Compound & System & Method & Remark & Initial-state energy, EIS, with the lone neutral site and H2 in the gas phase as the energy zero [eV] & ΔETS vs. neutral site + H2(g) [eV] & Energy change from the isolated neutral site and gaseous H2 to the final state [eV] \\
\hline
O vacancy near the interface between monoclinic ZrO2(001) and amorphous SiO2, ZrO2 on top & 0.2 Å into the monoclinic ZrO2 from interface 1, total charge 0, reaction: the O vacancy + H2 → 2 H on its cations & r2SCAN & one path at one site in one model; not checked against measurements & -0.03 & 0.60 & -1.00 \\
near-interface Al-O bond (regular, non-defective) in the Al2O3/Si(001) stack & 1.8 Å into the amorphous Al2O3 from interface 1, the upper (001) face of Si against Al2O3, total charge 0, reaction: Al-O + H2 → Al-H + H-O & r²SCAN+rVV10 & one path at one site in one model; not checked against measurements & 0.02 & 1.46 & 1.01 \\
O vacancy close to the o-HfO2(100)/a-SiO2 heterointerface & 0.3 Å into the orthorhombic HfO2 from interface 1, total charge 0, reaction: the O vacancy + H2 → 2 H on its cations & HSE06 & one path at one site in one model; the bonds that change differ from those named; not checked against measurements & 0.21 & 1.64 & -0.27 \\
a regular Al-O bond near the interface of Al2O3 on GaN(0001) & 1.1 Å into the amorphous Al2O3 from interface 2, the N face, (000-1), of GaN against Al2O3, total charge 0, reaction: Al-O + H2 → Al-H + H-O & r²SCAN+rVV10 & one path at one site in one model; not checked against measurements & 0.65 & 2.42 & 2.10 \\
an O vacancy near the interface of SiO2 on the polar faces of GaN & 6.1 Å into the amorphous SiO2 from interface 1, the Ga face, (0001), of GaN against SiO2, total charge 0, reaction: Si-Si + H2 → Si-H + H-Si & r2SCAN & one path at one site in one model; may include a change elsewhere in the stack; not checked against measurements & 0.04 & 2.04 & -1.74 \\